First-principles data

α-cristobalite SiO2(101) with 4.9 single silanols per nm², reaction O-W(NtBu)2(NMe2)* + N2H4 → O-W(NtBu)2(NHNH2)* + HNMe2 (co-reactant's ligand exchange; following O-H* + W(NtBu)2(NMe2)2 → O-W(NtBu)2(NMe2)* + HNMe2; the grafted W is bonded to one O of the surface), 1.63 nm² cell / HSE06-D3(BJ)//r2SCAN+rVV10 / theoretical gap of the thin slab with its surface states (before the step) 5.08 eV / highest occupied level of the slab (before the step, relative to vacuum) -6.15 eV / lowest unoccupied level of the slab (before the step, relative to vacuum) -1.07 eV / theoretical gap of the thin slab with its surface states (at the transition state) 4.28 eV / theoretical gap of the thin slab with its surface states (after the step, with any gaseous product gone) 4.93 eV / highest occupied level of the slab (after the step, with any gaseous product gone, relative to vacuum) -6.41 eV